Computed values

* LaCoN3 (space group P-1), (100) surface, 16.2 Å film: PBEsol EA 2.55 eV
* RbAgS3, (001) film, about 10 Å thick (on the ordered crystal's own axes), with O for the outermost S: vdW-DF2 EA 3.44 eV
* trigonal As1 Au1 H1 La1 (space group P3m1, No. 156), (11-20) slab, slab thickness = 10.8 Å: sX-LDA EA 4.18 eV
* tetragonal Ag2 Ge1 Mg1 S4 (space group I-4, No. 82), (100) slab, slab thickness = 11.3 Å: PBEsol EA 4.87 eV
* Mg2MnI6, neutral Mn vacancy in a sheet, 36-atom cell: HSE06 EA 6.67 eV
* orthorhombic Ag2 Ge1 K2 Se4 (space group Fddd, No. 70), (001) slab, slab thickness = 10.7 Å: LDA EA 3.64 eV
* rhombohedral Ag6 O6 Te1 (space group R-3, No. 148), (11-20) slab, slab thickness = 5.1 Å: HSE03 EA 4.58 eV
* hexagonal Hg1 Pb1 Sr1 (space group P6_3mc, No. 186), (11-20) slab, slab thickness = 7.5 Å: r2SCAN EA 3.59 eV
* Al1 P1 S1 Zn1, film, in (11-20) orientation,, film thickness ~13 Å, plane indexed on the ordered lattice, As replacing the outermost P atoms: HSE06 EA 3.79 eV
* tetragonal As1 Ga1 (space group P4_2/mnm, No. 136), (100) slab, slab thickness = 17.3 Å: HSEsol EA 3.93 eV [experimental value: As1 Ga1 (F-43m): electron affinity 4 eV (single crystal, (100) face, photoemission yield spectroscopy)]
* tetragonal Se4 Sr5 Te1 (space group I4/m, No. 87), (001) slab, slab thickness = 9.4 Å: r2SCAN EA 2.04 eV
* KAuCl4 (space group P21/c), (001) surface, 18.1 Å film: r2SCAN-L EA 4.97 eV
* Pt3S2Se4, sheet: AM05 EA 4.41 eV
* triclinic Hg1 S2 Tl4 (space group P-1, No. 2), (100) slab, slab thickness = 15.5 Å: HSE06 EA 2.91 eV
* monoclinic Ba2 Sn1 Te3 (space group C2/c, No. 15), (001) slab, slab thickness = 4.5 Å: HSE06 EA 2.78 eV
* monoclinic S1 Sb2 Te2 (space group P2/m, No. 10), two-dimensional (2D) nanosheet, 3-layer: rev-vdW-DF2 EA 4.91 eV